| Formula | Symmetry | System | Functional | Remark | Result |
|---|---|---|---|---|---|
| GaN | - | Pt_i center, charge +1, spin 1/2, about C1 symmetry, nucleus: Ga with 4 N at 1.92 to 1.98 Å and 1 Pt at 2.65 Å, 2.65 Å from the atom with the most spin | r2SCAN on HSE06 geometries | - | site spin magnetisation (Voronoi-cell integration) -0.001 electrons |
| monoclinic HfO2 | - | Ti_Hf–Zr_Hf complex, charge -2, spin 1, about C1 symmetry, nucleus: Hf with 7 O at 2.05 to 2.27 Å, 3.39 Å from the atom with the most spin | PBEsol on HSE06 geometries | - | site spin magnetisation (Voronoi-cell integration) 0.023 electrons |
| wurtzite AlN | P63mc | Ca on Al's site next to Hf on Al's site, charge +1, spin 1/2, about C1 symmetry, nucleus: Hf with 4 N at 1.98 to 2.05 Å, part of the defect, 4.74 Å from the atom with the most spin | r2SCAN on HSE06 geometries | - | site spin magnetisation (Voronoi-cell integration) 0.000 electrons |
| Si | - | Ge_Si–Se_Si complex, charge +1, spin 1/2, about C3v symmetry, nucleus: Si with 4 Si at 2.36 Å, 8.13 Å from the atom with the most spin, mean of 6 alike | r2SCAN on HSE06 geometries | probably depends on the cell's size | site spin magnetisation (Voronoi-cell integration) 0.005 electrons |
| 4H-SiC | - | P_C–Ti_Si complex, 4H polytype, charge 0, spin 1/2, on the quasi-cubic site of C and the quasi-cubic site of Si, about Cs symmetry, nucleus: P with 3 Si at 2.15 to 2.16 Å and 1 Ti at 2.36 Å, part of the defect, 2.36 Å from the atom with the most spin | HSE | not fully relaxed | site spin magnetisation (Voronoi-cell integration) 0.021 electrons; Ns↑ − Ns↓ in the atom's PAW sphere -0.003 electrons; p contribution to the site's PAW-sphere spin magnetisation -0.009 electrons; d-orbital spin population in the atom's PAW sphere 0.011 electrons |
| HfZrO4 | Pc | C on O's site next to Sc on Hf's site, polar orthorhombic phase, Hf and Zr in alternate (001) planes, charge 0, spin 1/2, on the O site with 2 Hf and 1 Zr at a mean 2.11 Å, about C1 symmetry, nucleus: Hf with 6 O at 2.09 to 2.39 Å and 1 C at 2.23 Å, 2.23 Å from the atom with the most spin | DD-PBE0 on HSE06 geometries | this charge is never the stable one | site spin magnetisation (Voronoi-cell integration) 0.082 electrons |
| θ-Al2O3 | C2/m | Hf_Al–V_O complex, charge 0, spin 1/2, on the Al site with 6 O at a mean 1.93 Å and the O site with 3 Al at a mean 1.79 Å, about Cs symmetry, nucleus: Hf with 5 O at 2.07 to 2.27 Å, part of the defect and with the most spin | DD-PBE0 on HSE06 geometries | - | site spin magnetisation (Voronoi-cell integration) 0.484 electrons |
| zinc-blende GaP | F-43m | As on Ga's site, charge -1, spin 1/2, about C3v symmetry, nucleus: Ga with 4 P at 2.35 to 2.37 Å, 3.14 Å from the atom with the most spin, mean of 3 alike | PBEsol on HSE06 geometries | a mean over unlike nuclei or directions | site spin magnetisation (Voronoi-cell integration) 0.012 electrons |
| Si2N2O | Cmc21 | B on Si's site next to O on N's site, charge -1, spin 1/2, about C1 symmetry, nucleus: Si with 1 O at 1.61 Å and 3 N at 1.73 to 1.74 Å, 2.74 Å from the atom with the most spin | HSE | this charge is never the stable one | site spin magnetisation (Voronoi-cell integration) 0.004 electrons; Ns↑ − Ns↓ in the atom's PAW sphere 0.002 electrons; p contribution to the site's PAW-sphere spin magnetisation 0.001 electrons |
| β-Si3N4 | - | Ag_Si center, charge +1, spin 2, about Cs symmetry, nucleus: Si with 4 N at 1.71 to 1.74 Å, 4.14 Å from the atom with the most spin, mean of 2 alike | HSE | the ground state is unsure | site spin magnetisation (Voronoi-cell integration) 0.003 electrons; Ns↑ − Ns↓ in the atom's PAW sphere -0.002 electrons; p contribution to the site's PAW-sphere spin magnetisation -0.004 electrons; d-orbital spin population in the atom's PAW sphere 0.007 electrons |
| zinc-blende SiGe | F-43m | Mn on Si's site, an ordered alloy, charge -1, spin 2, about Cs symmetry, nucleus: Si with 4 Ge at 2.37 to 2.41 Å, 3.95 Å from the atom with the most spin, mean of 3 alike | DD-PBE0 on HSE06 geometries | may be spin-contaminated | site spin magnetisation (Voronoi-cell integration) 0.014 electrons |
| rutile SnO2 | - | In_Sn center, charge 0, spin 1/2, about Cs symmetry, nucleus: Sn with 6 O at 2.01 to 2.17 Å, 2.17 Å from the atom with the most spin | HSE | - | site spin magnetisation (Voronoi-cell integration) -0.006 electrons; Ns↑ − Ns↓ in the atom's PAW sphere -0.003 electrons; p contribution to the site's PAW-sphere spin magnetisation -0.006 electrons; d-orbital spin population in the atom's PAW sphere -0.003 electrons; f-electron spin density integrated over the atomic PAW sphere 0.001 electrons |
| α-quartz SiO2 | P3_221 | Mg_Si–Li_i complex, charge +1, spin 1, about C2 symmetry, nucleus: Si with 4 O at 1.60 to 1.64 Å, 3.3 Å from the atom with the most spin, mean of 2 alike | PBEsol on HSE06 geometries | the ground state is unsure | site spin magnetisation (Voronoi-cell integration) 0.000 electrons |
| rutile TiO2 | P4_2/mnm | Rh_Ti center, charge 0, spin 1/2, about C2h symmetry, nucleus: Rh with 6 O at 1.95 to 2.00 Å, part of the defect and with the most spin | HSE | - | site spin magnetisation (Voronoi-cell integration) 0.670 electrons; Ns↑ − Ns↓ in the atom's PAW sphere 0.003 electrons; p contribution to the site's PAW-sphere spin magnetisation 0.001 electrons; d-orbital spin population in the atom's PAW sphere 0.661 electrons |
| cubic In2O3 | - | Al_In–Ga_In complex, charge +1, spin 1/2, on the In site with 6 O at a mean 2.18 Å and the In site with 6 O at a mean 2.19 Å, about C1 symmetry, nucleus: Ga with 5 O at 1.91 to 2.06 Å, part of the defect, 2.71 Å from the atom with the most spin | PBEsol on HSE06 geometries | - | site spin magnetisation (Voronoi-cell integration) -0.004 electrons |
| MgO | - | Rh_Mg center, charge 0, spin 1/2, about D4h symmetry, nucleus: Rh with 6 O at 2.12 to 2.28 Å, part of the defect and with the most spin | r2SCAN on HSE06 geometries | - | site spin magnetisation (Voronoi-cell integration) 0.778 electrons |
| m-ZrO2 | - | Os_Zr center, charge -3, spin 1/2, about C1 symmetry, nucleus: Zr with 7 O at 2.10 to 2.25 Å, 2.9 Å from the atom with the most spin | HSE | this charge is never the stable one | site spin magnetisation (Voronoi-cell integration) -0.033 electrons; Ns↑ − Ns↓ in the atom's PAW sphere -0.003 electrons; d-orbital spin population in the atom's PAW sphere -0.023 electrons |
| diamond (C) | - | Al_C–V_C complex, charge -1, spin 1, about D3d symmetry, nucleus: C with 4 C at 1.53 to 1.55 Å, 2.45 Å from the atom with the most spin, mean of 12 alike | r2SCAN on HSE06 geometries | - | site spin magnetisation (Voronoi-cell integration) 0.018 electrons |
| zircon-type HfSiO4 | - | Y_Hf–H_i complex, charge +1, spin 1/2, about C1 symmetry, nucleus: Si with 4 O at 1.60 to 1.68 Å, 1.68 Å from the atom with the most spin | HSE | - | site spin magnetisation (Voronoi-cell integration) -0.009 electrons; Ns↑ − Ns↓ in the atom's PAW sphere -0.003 electrons; p contribution to the site's PAW-sphere spin magnetisation -0.007 electrons; d-orbital spin population in the atom's PAW sphere -0.002 electrons |